First-principles data

Lu2In2SeS5 (Cm) was studied in optPBE-vdW, where its calculated band gap equals 0.66 eV.